DFT results

Q: What does HSE06 give for Mg3(BO3)(CO3)(OH) (P-1)?
A: The enthalpy of formation is -2.30 eV/atom.